DFT results

compound  case  functional  remark  O 1s BE shift (initial state only) vs. mean O BE of the defect-free film [eV]  initial-state O 1s core-level binding energy shift relative to the same atom in the defect-free structure [eV]
amorphous In-Ga-Zn oxide (In:Ga:Zn = 5:1:6)  O atom (bonded to 1 In and 3 Zn; 2.86 Å from the defect) at interstitial H (charge -1; as a hydroxyl; nearest metals Zn at 2.3 Å, Zn at 2.4 Å, Zn at 2.5 Å, In at 2.5 Å and Zn at 2.8 Å)  DFT-r2SCAN  not checked against measurements; a learned potential made the glass; it may ionize in a larger cell; metals trap two of the electrons, and in HSE06 such forms are almost never as stable as charge +1; without the cell's charged background, about 0.2 eV higher per unit of positive charge; with the core hole its sign may differ  -0.17  -0.29
non-crystalline Ga-Zn oxide of metal composition Ga:Zn = 5:1  O atom (bonded to 3 Ga; 3.52 Å from the defect) at an O vacancy holding one H (charge -1; as H on metal; the missing O was bonded to 3 Ga; nearest metals Ga at 1.6 Å, Ga at 1.7 Å, Ga at 2.2 Å, Ga at 3.2 Å and Ga at 3.3 Å)  DFT-r2SCAN  not checked against measurements; a learned potential made the glass; metals trap two of the electrons; without the cell's charged background, about 0.2 eV higher per unit of positive charge; with the core hole its sign may differ  -0.02  -0.07
In-Ga-Zn oxide (amorphous, 1:4:1 metal atomic ratio)  O atom (bonded to 3 Ga; 3.40 Å from the defect) at an O vacancy (charge 0; the missing O was bonded to 1 In and 2 Ga; nearest metals Ga at 1.8 Å, In at 1.8 Å, Ga at 2.6 Å, Ga at 3.3 Å and Ga at 3.3 Å)  DFT-r2SCAN  not checked against measurements; a learned potential made the glass; with the core hole its sign may differ  -0.34  0.07
In-Ga-Zn oxide (amorphous, 1:2:1 metal atomic ratio)  O atom (bonded to 3 Ga; 3.06 Å from the defect) at interstitial H (charge +1; as a hydroxyl; nearest metals Ga at 2.5 Å, Ga at 2.5 Å, Zn at 2.9 Å, In at 3.0 Å and In at 4.0 Å)  DFT-r2SCAN  not checked against measurements; a learned potential made the glass; includes a lasting rearrangement of the glass; without the cell's charged background, about 0.2 eV higher per unit of positive charge; with the core hole its sign may differ  0.30  -0.13